Task: estimate the r²SCAN, harmonic result for TiV2C2 (titanium vanadium carbide) (space group R-3m, no. 166) (element: V).
Answer: one-dimensional root-mean-square displacement of vanadium at 298 K from r2SCAN 0.053 Å